First-principles data

We ran DFT (r2SCAN) on the complex formed by silicon replacing gallium and indium replacing gallium in beta-gallia (charge +1, at a 6-fold site of Ga and a 4-fold site of Ga, C1 symmetry, local vibrational mode: the 2nd highest of 4) (remark: its lab check passed, but had no case like this) and found that its harmonic frequency is 903 1/cm, its wavenumber ν̃ in the harmonic approximation (Si-30 replacing Si-28 on the defect's Si site) is 893 1/cm and its harmonic vibrational frequency with ¹⁸O substituted for ¹⁶O at an O site 1.64 Å from the defect Si atom is 887 1/cm.

When the reaction Cl* + H* → HCl(g) (recombinative desorption) at two bonded surface atoms (Ga-Cl and Sb-H) on otherwise clean GaSb(110) surface (A = 1.58 nm² per surface cell) is calculated with rev-vdW-DF2//r²SCAN+rVV10 (remark: r2SCAN+rVV10 missed its lab check on barriers), the E_act is 1.12 eV and the reverse activation energy from the adsorbed products is 0.39 eV.